Simulation summary

According to r2SCAN+rVV10 and HSE06, C12H14CuN4O5 [C2] has a C46 of -0.8 GPa. According to r2SCAN+rVV10, Ba2CaIn2As4 [C2/m] (at 600 K) has a κ_L along a of 0.68 W/m-K, a lattice thermal conductivity κ_l in the b direction of 1.1 W/m-K and a lattice part of the thermal conductivity along c of 0.67 W/m-K. According to r2SCAN meta-GGA, K3B3O4(OH)4·2H2O [Cmc21] has a C44 of 9.4 GPa, a C55 of 12.2 GPa and a C66 of 19.3 GPa. According to r2SCAN meta-GGA, Sc6WO12 [R-3] (at 300 K) has a κ_L along a of 5.5 W/m-K, a lattice thermal conductivity κ_l in the b direction of 5.5 W/m-K and a lattice part of the thermal conductivity along c of 7.1 W/m-K. According to r2SCAN + spin-orbit coupling, n-type conduction in low-temperature monoclinic BaBiO₃ [P2₁/c] (remark: The undoped crystal's own electrons and holes change the coefficient by 10 μV/K or more up to 10¹⁸ per cm³ at 300 K, up to 10¹⁹ at 600 K and up to 10²⁰ at 900 K, and the second set's often at heavier doping and lower temperature too. Those values hang on the gap, and on giving electrons and holes the same relaxation time. r2SCAN usually makes a gap too narrow. HSE06 gives these bands a gap of 0.60 eV) has a S (600 K, doping 1e+18 cm⁻³) of -76 μV K⁻¹, a S (600 K, doping 1e+19 cm⁻³) of -172 μV K⁻¹ and a S (600 K, doping 1e+20 cm⁻³) of -140 μV K⁻¹. At the r2SCAN meta-GGA level, magnesium indium tin sulfide (MgIn₄SnS₈) [R3m] shows a Mg RMS displacement per axis at 298 K of 0.112 angstrom, an In RMS displacement per axis at 298 K of 0.115 angstrom, a Sn RMS displacement per axis at 298 K of 0.124 angstrom and a S RMS displacement per axis at 298 K of 0.112 angstrom. According to r2SCAN+U, NiPtGeO₆ [P3̄1c] (remark: without LO-TO splitting) has a top zone-centre optical mode of 668 1/cm. According to r2SCAN+rVV10, Bi₂Se₂S [Immm] (remark: has imaginary modes; without LO-TO splitting) has a top zone-centre optical mode of 223 1/cm.